First-principles data

Task: estimate the PBE result for TiSi₂C₃ (space group P3m1) (+3% uniaxial strain along [0001], other dimensions held).
Answer: hole effective mass (harmonic mean over directions) 0.730 m₀, E_strain 12.13 meV per atom and longitudinal stress in uniaxial tension (+) or compression (−) 11.28 GPa

Task: estimate the PET-MAD-S 1.6 (machine-learned potential) result for BaPbF₂Cl₂ (space group R-3m).
Answer: isotropic shear modulus μ (Hill approximation) 8.34 GPa, Young's modulus E in the Hill approximation 23.24 GPa, elastic constant C11 52.31 GPa, elastic constant C12 37.56 GPa, elastic constant C13 29.43 GPa and elastic constant C33 39.15 GPa

Q: What does revPBE give for Ga4TeSe2S (space group Cm)?
A: The atomic volume is 27 Å^3/atom.

Q: What does PBE give for ordered Ba₀.₈₇₅Ca₀.₁₂₅PbO₃ (space group Pm-3m)?
A: The crystallographic density D_x is 7.766 g/cc, the mean nearest-neighbour distance is 2.342 Å, the lattice constant a is 8.665 Å and the ⟨d⟩ from the Pb site to its 6 NNs is 2.167 Å.

Q: What does rev-vdW-DF2 give for alpha-Hg₂MoO₄ (space group C2/c) (+2.4% uniaxial strain along [001])?
A: The hole effective mass (harmonic mean over directions) is 0.562 m₀, the E_strain is 1.632 meV per atom and the longitudinal stress in uniaxial tension (+) or compression (−) is 1.449 GPa.

Task: estimate the r²SCAN result for ordered Na₀.₅Li₀.₅CuSe (space group Immm) (+2% biaxial strain in the (001) plane).
Answer: calculated bandgap energy 1.2 eV

Q: What does SevenNet-0 (machine-learned potential) give for SrCl₂ (space group Pnnm) (remark: doubtful; without LO-TO splitting)?
A: The highest phonon wavenumber at q = 0 (without LO–TO splitting) is 217 cm-1.

Task: estimate the PBEsol result for Pr₂CuS₄ (space group I4/mmm).
Answer: D(E) averaged from about 0.2 eV below to about 0.2 eV above E_F 2.355 states/eV per atom, spin polarization near E_F 95.31 % and maximum site-projected spin moment 1.891 Bohr magnetons